Computed values

crystal & space group & functional & atomic volume [Å3/atom] \\
\hline
Ru2CuAl & P4/mmm & optPBE-vdW & 13.3 \\